First-principles data

crystal	symmetry	case	method	remark	result
wurtzite Al0.75Sc0.25N with Ca on 6.25% of the cation sites and compensating vacancies on 2.08% of the N sites	-	stress-free, one quasi-random Al33Sc12Ca3N47 cell, single domain	r2SCAN+rVV10	this method missed its lab check	d33 20.0 pm/V; d31 -7.0 pm/V; d15 -3.4 pm/V; effective d33,f of a film clamped by its substrate, along c 12.36 pm/V
near-interfacial V_O in model 2 of an amorphous SiO2/InGaZnO4 bilayer, both layers amorphous	-	distance to interface 1 = 5.7 Å, in a-SiO2, Si coordination number 2	HSE	one site in one model	total spin magnetic moment (q = 0) 0.00 μB; R_min(Si-Si) across the vacancy (charge 0) 2.37 Å
bare NiSi (010) substrate (Pnma axes, b < a, c)	-	Cl atom (bonded to Si of the surface; one of 2 alike) of reacted SnCl4 (split into Cl2Sn (on Ni and Si) and 2 × Cl (on Si)), surface coverage 0.89 nm⁻²	r2SCAN on r2SCAN+rVV10 geometries	the thin slab distorts; the surface is metastable, as it has a lower form; other products may be lower	ground-state Bader charge of Cl -0.76 e; Bader charge of Cl with the core hole (hole charge included) -0.09 e; Bader electron gain ΔN of the adsorbate in response to core ionization (overestimates the transferred charge) 0.46
the gas-phase dissociative electron attachment e⁻ + BCl2Br → BClBr + Cl⁻	-	-	ωB97M-V//ωB97X-D3(BJ)	not checked against measurements	thermochemical threshold Eth(0 K) 1.56 eV
corundum (Al2O3)	-	K_Al, defect charge -2, K in a relaxed off-site position, scattering by free carriers excluded, 1e20 defects per cm³, at 300 K within the RTA	PBEsol (partly with r2SCAN force constants) + T-matrix and Boltzmann transport	the same calculation in r2SCAN missed its lab check on dopants that give free carriers; the defect's scattering is probably a little low	phonon frequency at 50% cumulative lattice thermal conductivity 3.9 THz; phonon mean free path ℓ at which the normalised accumulated κ is 50% 53 nm
Ru2Si	Pnma, orthorhombic	Si_i	RPBE + transition-state theory with r2SCAN vibrations	the same calculation in r2SCAN missed its lab check on diffusion in compounds; a lower path may exist	base-10 logarithm of the a-axis defect diffusivity in cm²/s at 300 °C -9.9
gaseous WF4(NHMe2)	-	name: (dimethylamine)tetrafluorotungsten	ωB97M-V//ωB97X-D3(BJ)	not checked against measurements	AIE 7.23 eV
transition state of the gas-phase abstraction Pt(MeCp)(CH3)3 + NH2 → Pt(MeCp)(CH2)(CH3)2 + NH3	-	doublet pathway	ωB97X-D3(BJ)	-	imaginary-mode wavenumber (magnitude) 1716 cm-1; net charge of the first reactant fragment from Hirshfeld population analysis 0.08 e; net spin population on the first reactant fragment 0.47
gas-phase dissociative electron attachment e⁻ + Si(nPr)F3 → SiF3⁻ + nPr	-	-	PBE0-D3(BJ)//ωB97X-D3(BJ)	not checked against measurements	thermochemical threshold Eth(0 K) 1.75 eV
SiO2	P3121	α-quartz structure, in compression along [10-10], other stresses relaxed	r²SCAN	-	true compressive stress at 12% compression 12.3 GPa; true compressive stress at 14% compression 15.1 GPa; true compressive stress at 16% compression 18.2 GPa; true compressive stress at 18% compression 21.4 GPa; true compressive stress at 20% compression 24.5 GPa; true compressive stress at 22% compression 26.4 GPa
gas-phase reaction GaH3(CO) → GaH3 + CO	-	-	a collision-limit estimate on CCSD(T)//PBE0-D3(BJ)	not checked against measurements	upper-bound log10 k(p→∞) at 200 °C, with k in s⁻¹ 12.8
HI adsorbed on Si-terminated TiSi(210) (axes b < c < a)	-	-	detailed balance with unit sticking on RPBE//rev-vdW-DF2	the same calculation in rev-vdW-DF2 missed its lab check on binding energies	log10 k_des(200 °C) in s⁻¹ 13.4; log10 k_des(300 °C) in s⁻¹ 13.6; log10 k_des(400 °C) in s⁻¹ 13.7
homogeneous gas reaction in which Si(OCH3)4 and SiH2Cl2 swap ligands to yield SiCl(OCH3)3 and SiH2ClOCH3	-	-	PW6B95-D3(BJ)//ωB97X-D3(BJ)	not checked against measurements	molar reaction enthalpy ΔrH at T = 298 K -5.2 kJ/mol
monoclinic HfO2	P21/c	Ru on Hf's site, charge +1, spin 3/2, about C1 symmetry, nucleus: O with 1 Ru at 1.92 Å and 2 Hf at 2.21 to 2.23 Å, 1.92 Å from the atom with the most spin	PBEsol on HSE06 geometries	-	¹⁷O isotropic hyperfine coupling constant -2.29 MHz; anisotropic ¹⁷O hyperfine coupling constant b (A∥ = a + 2b) -6.39 MHz; eQV_zz/h at the ¹⁷O nucleus -4.42 MHz; local spin population from Voronoi analysis 0.229 electrons
surface reaction SiF2_ads → SiF_ads + F_ads on single-crystal W(110)	-	-	harmonic transition-state theory on optB88-vdW//rev-vdW-DF2	the same calculation in rev-vdW-DF2 missed its lab check on barriers	log10 k_fwd (s⁻¹) at 200 °C 10.5; log10 k_fwd (s⁻¹) at 300 °C 10.9; log10 k_fwd (s⁻¹) at 400 °C 11.1; log10 of the reverse rate constant in s⁻¹ at 300 °C, per site at unit coverages 7.4; reactive sticking coefficient at 300 °C (log10) 0.0
Pt(MeCp)Me3 adsorbed on Ge(100)-(2×1), with one H on each dimer atom	-	0.78 intact molecules per nm²	r2SCAN+rVV10	-	net charge of the adsorbed species by Bader partitioning -0.02 e; vacuum energy level shift on adsorption -0.21 eV
amorphous In-Zn oxide (In:Zn = 1:1)	-	O atom (neighbours In at 2.01 Å (which has 5 O), Zn at 2.08 Å (4 O), In at 2.12 Å (6 O), In at 2.38 Å (6 O)), defect-free, quenched sample 2, 1 eV broadening, energy scale calibrated to ZnO's measured peak	r2SCAN with a full core hole	such values missed their lab check; a learned potential made the glass	O K-edge absorption onset at a cross section of 0.25 Mb 531.11 eV; O K-edge XAS centroid (528–548 eV) 538.44 eV; E_peak (O K-edge XAS, peak 1 of 3) 533.3 eV; absorption peak position E_peak at the O K edge (peak 2 of 3) 538.3 eV; energy of the 3rd of 3 peaks in the O K-edge XAS spectrum 544.1 eV
non-crystalline InGaZnO4	-	In atom (bonded to 5 O; 2.97 Å from the defect) at interstitial H (charge -1; as a hydroxyl; nearest metals Zn at 2.6 Å, Ga at 2.7 Å, In at 2.7 Å, Zn at 2.8 Å and Ga at 2.8 Å)	LAK on r2SCAN geometries	such values missed their lab check, which had only other elements; a learned potential made the glass; metals trap two of the electrons, and in HSE06 such forms are almost never as stable as charge +1	C_Q(¹¹⁵In) -138 MHz
a 4-atom Cu cluster on Si(110), with one H on each top Si atom	-	unreacted with the surface	rev-vdW-DF2	the same calculation in r2SCAN+rVV10 missed its lab check; rests on an intact structure that is metastable against reacting with the surface	energy of the heaped or upright form less the flat-lying form -0.27 eV
amorphous InGaZnO_x (In/Ga/Zn molar ratio 1/1/2)	-	O atom (of a hydroxyl; neighbours Zn at 2.01 Å (which has 4 O), Zn at 2.08 Å (5 O), In at 2.36 Å (6 O); H at 0.970 Å; 0.97 Å from the defect) at interstitial H (charge +1; as a hydroxyl; nearest metals Zn at 2.4 Å, Zn at 2.6 Å, Zn at 2.9 Å, In at 2.9 Å and In at 3.4 Å)	LAK with a full core hole on r2SCAN geometries	such values missed their lab check; a learned potential made the glass	change in oxygen K-edge X-ray absorption onset energy from that of the same atom without the defect 1.45 eV; centre-of-gravity shift of the O K-edge absorption spectrum with respect to the same atom in the defect-free cell 0.83 eV
an interstitial O2 molecule in amorphous In-Ga-Zn oxide (In:Ga:Zn = 1:4:1)	-	at a site beside a void where it rests at charge 0 as a triplet O2 molecule, with O bonded to no metal, and O bonded to no metal, Fermi level at the conduction band minimum, against O2 gas	HSE	a learned potential made the glass; not checked against measurements, and a related check on crystals missed; without dispersion; one site in one model	charged-state formation energy (q = 0) 1.38 eV; charged-state formation energy (q = -1) 0.66 eV; charged-state formation energy (q = -2) -0.05 eV
HBr adsorbed at the bare (-111) face of monoclinic ZrO2	-	coverage 0.75 per nm², reacted: split into Br (on Zr) and H (on O), 1 Br-H bond opened	rev-vdW-DF2//r2SCAN+rVV10	not checked against measurements; other products may be lower	ΔE_ads, reactive, from the gas phase (exothermic < 0) -1.93 eV
the gas-phase ion-pair formation e⁻ + HfMeF2 → HfMeF⁺ + F⁻ + e⁻	-	-	B2GP-PLYP-D3(BJ)//ωB97X-D3(BJ)	not checked against measurements	thermochemical threshold Eth(0 K) 10.37 eV
non-crystalline In-Zn oxide of metal composition In:Zn = 5:1	-	In atom (bonded to 5 O at 1.99 to 2.32 Å), quenched sample no. 1, free of defects	HSE06 on r2SCAN geometries	such values missed their lab check, which had only other elements; a learned potential made the glass; the sign means little, as η is near 1	C_Q(¹¹⁵In) 138 MHz
InAs	F-43m, cubic	twin lamella with a thickness of 3d (d = interplanar spacing) on (111), both interfaces combined, period 53 Å	TASK on r2SCAN geometries	not checked against measurements; a shift away from the gap comes only from the repetition	theoretical narrowing of the energy gap Eg -0.006 eV; VBM shift relative to the perfect crystal 0.006 eV; ΔEc relative to the perfect crystal (positive = higher in energy) 0.012 eV
pseudomorphic gold on a bare TiC (100) surface	-	-	GGA-PBEsol	the same calculation in r2SCAN+rVV10 missed its lab check on wetting	differential formation energy per atom of monolayer 1, unstrained bulk metal reference (wetting if negative) 0.47 eV; energy change per atom on transferring metal from its unstrained bulk to monolayer 2 -0.48 eV; energy change per atom on transferring metal from its unstrained bulk to monolayer 3 0.11 eV; difference in surface energy between the 1 ML-covered and clean substrate, film atoms referenced to the bulk metal 0.80 J m-2; first-layer binding energy per atom with respect to isolated gas-phase atoms (positive if bound) 3.27 eV
bare Ru(0001)	-	reaction RuO4 → RuO4* (between the inhibitors) at a full inhibitor layer of butanethiol (bound by BuSH → C4H9S* + ½ H2; 5.7 per nm²), 1.57 nm² cell, gas at 10 Pa	transition-state theory on rev-vdW-DF2//r2SCAN+rVV10	not checked against measurements; each molecule is taken to wait as the bound ion; from a constrained structure, not a true saddle; the adsorbed precursor is ionized, so this holds only at about one per cell; the inhibitors move aside, over an unknown barrier; the top may be a constrained point on the way into the layer; with estimated vibrations	log10 of the first-order rate constant for reaction of the adsorbed species, in s⁻¹, at 250 °C -2.9
RuSi	Pm-3m, cubic	B_i, lowest-energy site, B coordinated by 2 Si and 4 Ru, B from B2H6 with H2 as by-product	r2SCAN+rVV10 on rescaled r2SCAN geometries	not checked against measurements	energy of solution ΔE_sol (ZPE not included) 2.86 eV; solution energy with zero-point vibrational energy (ZPVE) evaluated at the r2SCAN level 2.55 eV
polar orthorhombic (Pca21) Hf0.5Zr0.5O2 with Mg on 3.12% of the cation sites and compensating vacancies on 1.56% of the O sites	-	(111) film at -2% biaxial strain, one quasi-random Zr16Hf15MgO63 cell, uniform polarization reversal through the tetragonal structure	r2SCAN+rVV10	the tetragonal structure is distorted	volume per cation at the transition state 33.16 Å³; theoretical electronic band gap (at the transition state) 4.4 eV
Ag substitutional at the W site of freestanding single-layer 2H-WSe2	-	-	HSE	a lower bound, as the guest's own compounds aren't counted; not checked against measurements	ΔEf, neutral charge state, W-rich, Ag supplied by fcc Ag 5.81 eV; ΔEf, neutral charge state, Se-rich, Ag supplied by fcc Ag 3.86 eV
Cu	Fm-3m, cubic	freestanding 1.79-nm-thick (100)-oriented thin film, number of atomic layers N = 10	RPBE on rescaled r2SCAN geometries	-	N(EF) 0.316 states/(eV atom)
La on Mo's site in a stack of amorphous SiO2 between Mo(110) electrodes with 1.8 more O per nm²	-	1.6 Å from the electrode's outer plane at interface 1, at a site bonded to 6 Mo + 2 O, 8.9×10¹³ per cm²	LAK	one site in one model; the defect moves or rebonds away from this site; includes a wider rearrangement of the stack; not checked against measurements	formation energy at the electrode's Fermi level (against double hcp La and bcc Mo) -1.90 eV